Compound & Space group & Case & Theory & Remark & Result \\
\hline
(100) face of β-ZrF$_{4}$ & - & reaction ZrBr2* + 2 F* → Zr vacancy + ZrF2Br2(g) at a top Zr atom (originally bonded to 6 F), 1.54 nm² cell & ωB97M-V//r²SCAN+rVV10 & not checked against measurements; a state may be metastable & etch product desorption energy 3.32 eV \\
gaseous ZnH(nPr) & - & - & PBE0-D3(BJ) & - & central-atom-to-ligand Zn-H distance 1.530 Å; central-atom-to-ligand Zn-C distance 1.942 Å; intrinsic atomic orbital charge on the central Zn 1.08 e; net atomic charge of the central zinc atom by Bader partitioning 0.76 e \\
elementary step POF$_{3}$* + * → PF$_{2}$O* + F* on Ir(111) & - & - & RPBE//rev-vdW-DF2 & - & E$_{TS}$ − E(gas-phase reactant) 0.96 eV \\
gas-phase dissociative ionization e⁻ + WF5(NEtMe) → WF5⁺ + NEtMe + 2 e⁻ & - & - & ωB97M-V//ωB97X-D3(BJ) & not checked against measurements & 0 K thermochemical threshold energy 12.13 eV \\
an extra Co atom in amorphous GeSe2 & - & charge -1, mean over cells' lowest sites & r²SCAN & a learned potential made the glass; the guest binds to a flaw of the glass in some cells; charge or spin leaves the guest in some cells & net atomic charge of Co from Bader analysis 0.51 e; N↑ − N↓ 1.3 Bohr magnetons \\
hydroxylated β-Ga2O3(010), with 5.8 terminal OH and 5.8 bridging OH per nm² & - & reaction O-H* + ZrCl4 → O-ZrCl3* + HCl (first ligand exchange), 1.37 nm² cell & transition-state theory on RPBE//r²SCAN+rVV10 & r2SCAN+rVV10 missed its lab check on barriers; other bonds change too; the products lie above the transition state & log10[k(100 °C)/s⁻¹], starting from the adsorbed state -1.3; log10[k(200 °C)/s⁻¹], starting from the adsorbed state 1.6; log10[k(300 °C)/s⁻¹], starting from the adsorbed state 3.4; log10[k(400 °C)/s⁻¹], starting from the adsorbed state 4.8 \\
Sn(NMe2)4 adsorbed on bare Pt(111) & - & coverage 0.94 per nm², intact & rev-vdW-DF2 & the same calculation in r2SCAN+rVV10 missed its lab check; partly dissociated, with a bond stretched by over 18% & ΔE$_{ads}$ (negative means binding) -3.89 eV \\
OH-terminated amorphous SiO$_{2}$ (4.1 OH nm⁻²) & - & reaction O-H* + Mo(C6H6)2 → O-Mo(C6H6)(C6H6·H)* at a full inhibitor layer of (dimethylamino)trimethylsilane (bound by SiMe3(NMe2) + H* → SiC3H9* + C2H7N; 2.8 per nm²), less one molecule per cell,, 1.45 nm² cell, gas at 10 Pa & transition-state theory on rev-vdW-DF2//r²SCAN+rVV10 & not checked against measurements; one patch of a glass that a learned potential made; the slab has a lower form; with estimated vibrations & Arrhenius E$_{a}$ of the reaction from the adsorbed state at 250 °C 2.09 eV; base-10 logarithm of the unimolecular rate constant from the adsorbed state in s⁻¹ at 250 °C -8.1; log10(k_−1/s⁻¹) for the reverse step at 250 °C 1.1 \\
non-crystalline Ga-Zn oxide of metal composition Ga:Zn = 5:1 & - & Ga atom (bonded to 4 O; 3.69 Å from the defect) at an O vacancy (charge +2; the missing O was bonded to 3 Ga; nearest metals Ga at 2.3 Å, Ga at 2.3 Å, Ga at 2.6 Å, Ga at 2.8 Å and Ga at 3.5 Å) & LAK on r²SCAN geometries & such values missed their lab check; a learned potential made the glass & gallium-71 quadrupolar coupling C_Q 7.7 MHz \\
c-silicon & - & W interstitial migration, path: the lowest for long-range travel, charge 0 & r²SCAN & a change of spin could lower the barrier; this method missed its lab check & minimum eigenvalue of ΔP$_{ij}$ = P$_{ij}$(saddle) − ⟨P$_{ij}$(ground state)⟩, averaged over orientations, P being the elastic dipole tensor (positive for expansion) 5.9 eV; intermediate principal value of the saddle-point elastic dipole tensor relative to the orientation-averaged ground state (positive = expansive) 10.6 eV; maximum eigenvalue of the elastic dipole difference P$_{saddle}$ − ⟨P$_{gs}$⟩, with ⟨ ⟩ the average over orientations (positive = expansive) 12.9 eV \\
Zr$_{4}$Al$_{3}$ & P6/mmm, no. 191 & 0.2 at.% excess Zr & PBEsol + dilute-defect thermodynamics & the same calculation in r2SCAN missed its lab check on diffusion in compounds; a lower path may exist & E$_{a}$,eff for V_Al-mediated diffusion along [001] at 300 °C (formation + migration) 7.53 eV; total effective activation energy Q$_{c}$ for diffusion parallel to the c axis by the Zr antisite/vacancy defect pair at 300 °C, sum of formation and migration terms 6.06 eV; Q$_{2V}$,eff (∥ c, 300 °C), E$_{f}$,2V + E$_{m}$,2V 6.02 eV; effective diffusion activation energy, interstitial Al, c direction, 300 °C, including formation and migration contributions 5.88 eV; effective diffusion activation energy, interstitial Zr, c direction, 300 °C, including formation and migration contributions 4.83 eV \\
monoclinic hafnium oxide & P2$_{1}$/c, no. 14 & Re$_{Hf}$, net spin 0 μB at charge +3 and 1 μB at charge +2 & r²SCAN & such energies were too low in their lab check & vertical photoluminescence energy for electron capture at charge +3 3.04 eV \\
K/Ta co-substituted Sr$_{2}$TiO$_{4}$ (Ruddlesden-Popper phase, 2 K replacing Sr and 2 Ta replacing Ti in 4 f.u.) & - & lowest arrangement found, stress-free, space group P4mm, the ideal Ruddlesden-Popper cell's axes a ≤ b & LDA & the same calculation in PBEsol on the r2SCAN+rVV10 structure missed its lab check; its symmetry isn't settled & optical relative permittivity parallel to a 4.70; high-frequency dielectric constant along b 4.70; optical permittivity ε$_{∞}$ along c 4.39 \\
CH$_{3}$CH(ads) → CH$_{3}$C(ads) + H(ads) on Si-terminated TaSi$_{2}$(10$\bar{1}$2) & - & - & rev-vdW-DF2 & this method missed its lab check & transition-state energy relative to the adsorbed reactant 0.43 eV \\
niobium (Nb) & Im$\bar{3}$m, no. 229 & isolated [111] wire in vacuum, 0.75 nm in diameter,, 7 atoms per repeat, 300 K, current along the wire & PBEsol on rescaled r²SCAN geometries & not checked against measurements & ballistic conductance 9.01 G₀; Sharvin conductance per unit area 1.60 ×10¹⁵ S/m²; ballistic conductance per unit area relative to bulk 0.835; conductivity normalised by its bulk value at the same constant τ 0.741; percentage of ballistic conductance carried by majority-spin electrons 50 % \\
gaseous MnCl(CO)5⁺ & - & doublet, cation of: pentacarbonylchloromanganese & ωB97X-D3(BJ) & a ground state's spin is unsure & stockholder (Hirshfeld) charge on Mn 0.09 e; stockholder (Hirshfeld) charge on Cl -0.10 e; minimum Hirshfeld charge on a single CO ligand 0.20 e; most positive stockholder (Hirshfeld) charge on a single carbon monoxide ligand 0.22 e; spin population (Hirshfeld) of the manganese atom 0.88; spin population (Hirshfeld) of the chlorine atom 0.13 \\